First-principles data

DFT-PBEsol predicts that Cd4S2SeTe in P3m1 has a formation enthalpy of -0.5 eV per atom. TM predicts that Li5RhO4 in C2/m (remark: doubtful: it includes the strain energy of another functional's geometry) has a formation enthalpy of -1.6 eV per atom. DFT-PBEsol predicts that Sc4AsTeSeS in Imma (Imma order with 50% unlike pairs) has a formation enthalpy of -1.6 eV per atom. DFT-PBEsol predicts that Mo2Hf2C3 in R3m has a formation enthalpy of -0.5 eV per atom. MACE-MPA-0 (machine-learned potential) predicts that Mg2AlSi2 in Immm has a formation enthalpy of 0.0 eV per atom. r2SCAN+D3(BJ) gives V2Hf2S5Se3 in Pm (remark: doubtful: it includes the strain energy of another functional's geometry) a formation enthalpy of -1.3 eV per atom. DFT-r2SCAN gives Mg2CuAl in P63/mmc a formation enthalpy of -0.1 eV per atom. DFT-PBEsol gives CaAs in P63/mmc (started as NiAs type) a formation enthalpy of -0.8 eV per atom. DFT-PBEsol predicts that Ta2W3C2N3 in P3m1 has a formation enthalpy of -0.6 eV per atom. PET-OMat-S (machine-learned potential) predicts that Hg7S5SeTe in R3m has a formation enthalpy of -0.1 eV per atom. DFT-PBEsol predicts that Mo3Co4Sn2 in P-3m1 has a formation enthalpy of 0.2 eV per atom. DFT-r2SCAN predicts that Zr3N in P6322 has a formation enthalpy of -1.1 eV per atom.